DFT results

formula, functional, newly formed Ru–H bond distance in product 1 [Å], Mayer bond order of the new Ru-H bond in the first product, Hirshfeld partial charge on the Ru atom of the first product [e], "Si-F distance (new bond, second product) [Å]", MBO of the newly formed Si–F bond in product 2, Hirshfeld partial charge q(Si) in the second product [e]
the gas-phase ligand exchange RuH3F2 + SiH4 → RuH4F + SiH3F, ωB97X-D3(BJ), 1.55, 0.90, 0.44, 1.61, 1.06, 0.43